First-principles data

monoclinic ordered Sn0.875Ge0.125 [Cm], at p = 2 GPa by PBEsol -> lowest optical-branch frequency at the BZ center (negative for an imaginary mode) 21.26 cm-1
Lu3ScB8 [P6/mmm] by r²SCAN -> length of lattice vector a 6.419 Å, unit-cell parameter c 3.651 Å, density 8.367 g/cm³, ⟨dNN⟩ 2.094 Å, shortest B–neighbor distance in the first coordination shell 1.831 Å, distance from B to its farthest first-shell neighbor 1.875 Å
Heusler MnNi2Sb by PBEsol (remark: without LO-TO splitting) -> ω_max(Γ) 205 cm-1
beta-PtI2 by r²SCAN -> calculated electronic band gap 1.42 eV
cubic CaMgScIn [F-43m] by PBEsol -> B0 48 GPa
orthorhombic Sr2Ca2AsS2Cl [Imm2] by r2SCAN+D3(BJ)-ATM -> average electronic part of the relative permittivity 5.031, n_avg (long-wavelength limit, mean over directions) 2.243
orthorhombic MnTe [Cmc21], uniaxially strained by +2.4% along [100], zero transverse strain by MACE-MPA-0 (machine-learned potential) -> highest zone-center phonon frequency of the computed cell 170.8 cm-1
rhombohedral ZnScSe2 [R-3m] by r²SCAN -> DOS within ~0.2 eV of EF 0.544 states/eV per atom, Fermi-surface average of vF 3.186 10⁵ m/s, Drude plasma energy ħω_p averaged over directions 2.904 eV, Drude plasma frequency for light polarized in the basal plane 2.567 eV, c-axis Drude plasma frequency 3.482 eV, direction-averaged resistivity scaling figure of merit (ρ0λ) 21.78 10⁻¹⁶ Ω m²
Ge2Si3C2 [R3m], at 2 GPa by r2SCAN+SOC -> calculated electronic band gap 0.00 eV
TiVC [P4/nmm] by SCAN -> atomic volume 11.6 Å³/atom
TiAu2 [I4/mmm], -1.2% biaxial strain in the (100) plane by MACE-MPA-0 (machine-learned potential) (remark: without LO-TO splitting) -> ω_max(Γ) 205 cm-1
rhombohedral NaMoCl6 [R-3] by PET-OMat-S (machine-learned potential) -> atomic volume 27.5 Å³/atom
orthorhombic Nb5Bi [Cmmm] by HSE06 -> calculated electronic band gap 0.00 eV
rhombohedral InGa3PAs3 [R3m], uniaxially strained by +2% along [1-100] by PBEsol -> energy difference ΔE with respect to the unstrained lattice 2.861 meV atom⁻¹, uniaxial tensile stress (negative in compression) 1.979 GPa
CdI2-type SiS2, uniaxially strained by +0.5% along [11-20] by PBEsol+D3 -> calculated min. direct gap 1.992 eV
ZnCdN12 [P1] by PBEsol -> static dielectric constant κ 5.8